Calculated properties

crystal; space group; system; method; remark; result
amorphous indium-zinc oxide (1:5 In:Zn); -; "Zn atom (bonded to 3 O and 1 H; to 4 O without the defect; 1.75 Å from the defect) at interstitial H (charge -1; as H on metal; nearest metals Zn at 1.7 Å, Zn at 1.7 Å, Zn at 1.7 Å, Zn at 3.3 Å and Zn at 3.4 Å)"; LAK on r2SCAN geometries; "such values missed their lab check; a learned potential made the glass; usually not the lowest form at this charge; the sign means little, as η is near 1"; ⁶⁷Zn C_Q -19.4 MHz
interstitially incorporated Sb in amorphous AlN; -; in charge state +1, mean value across supercells; PBEsol on r2SCAN geometries; "not checked against measurements; a learned potential made the glass; a lower path may be missing"; barrier to diffuse 10 Å from its lowest-energy site 5.33 eV
amorphous SiO2 surface bearing 1.4 free OH groups per square nanometer; -; etch step (*O)3Si(OH) + H2O(g) → (*O)2Si(OH)2 + *OH (H2O breaking the Si-O back bond, with a neighbouring group of the surface as the proton's relay), Si site with initial Si-O bond lengths of 1.62, 1.63, 1.65 and 1.66 Å, cleavage of the 1.63 Å bond, 1.45 nm² surface cell; r2SCAN+rVV10; "one patch of a glass that a learned potential made; one site of one small amorphous model; other bonds change too; the surface is metastable, as it has a lower form; charges from the smooth valence density"; total Bader charge of the gas-derived atoms in the adsorbed product state -0.15 e
(0001) surface of β-Si3N4 covered with NH2 (6.0 nm⁻²) and NH (6.0 nm⁻²); -; "reaction N-SiH2(NMe2)* + NH3 → N-SiH2(NH2)* + HNMe2 (co-reactant's ligand exchange; following N-H* + SiH2(NMe2)2 → N-SiH2(NMe2)* + HNMe2; the grafted Si is bonded to one NH of the surface), 1.50 nm² supercell"; r2SCAN+rVV10; -; post-reaction bond distance R(Si-N) of the newly formed bond 1.73 angstrom
niobium disilicide (NbSi2); P6222; C40 structure, (0001)[-12-10] shear, all other stress components relaxed; RPBE; -; "Cauchy shear stress at 1.4% shear strain 1.83 GPa; Cauchy shear stress at 3.5% shear strain 4.55 GPa; Cauchy shear stress at 7% shear strain 8.96 GPa; Cauchy shear stress at 10.5% shear strain 13.1 GPa; Cauchy shear stress at 14% shear strain 16.6 GPa; Cauchy shear stress at 17.5% shear strain 19.2 GPa"
w-aluminum nitride; -; zirconium substituting for aluminum next to sulfur substituting for nitrogen (Zr(Al)–S(N)), charge 0, spin 1, about C3v symmetry, nucleus: N with 3 Al at 1.83 to 1.87 Å and 1 Zr at 2.12 Å, 2.12 Å from the atom with the most spin, mean of 3 alike; DD-PBE0 on HSE06 geometries; -; "isotropic ¹⁴N hfcc -1.13 MHz; axial part b of the ¹⁴N hyperfine interaction (A∥ = a_iso + 2b) 1.21 MHz; ¹⁴N quadrupole coupling constant e²qQ/h -0.97 MHz; spin-up minus spin-down electron count in the atom's Voronoi cell 0.066 electrons"
amorphous InGaZnO4; -; "H atom (neighbours Ga at 1.69 Å (which has 4 O), In at 1.98 Å (4 O); nearest O at 2.40 and 2.48 Å) at an O vacancy holding one H (charge -1; as H on metal; the missing O was bonded to 1 In, 1 Ga and 1 Zn; nearest metals Ga at 1.7 Å, Zn at 1.7 Å, In at 2.4 Å, Ga at 2.6 Å and In at 2.9 Å)"; r2SCAN; "such values missed their lab check, which had only other elements; a learned potential made the glass; it may ionize in a larger cell; metals trap two of the electrons, and in HSE06 such forms are almost never as stable as charge +1"; "²H C_Q 0.072 MHz; asymmetry η_Q of the quadrupole coupling tensor 0.17"
Si22C22O33H66 supercell representing low-k OSG (SiCOH) with one terminal methyl per Si; -; reaction Si-CH3 + H2S → Si-SH + CH4 of one molecule with one Si-CH3 bond, representative 1.84 Å Si–C bond, attacked Si with O at 1.63, 1.63, 1.63 Å and C at 1.84 Å, leaving C bonded to 3 H and 1 Si, angles to the bond 111°, 111°, 111°; rev-vdW-DF2 on r2SCAN+rVV10 geometries; "barely checked against measurements; the glass is a bond-switching model; probably about 0.2 eV too low, to judge by coupled cluster on molecules"; "TS energy (relative to the isolated molecule and bare glass) 2.39 eV; energy barrier relative to the most stable pre-reaction complex at the bond 2.37 eV"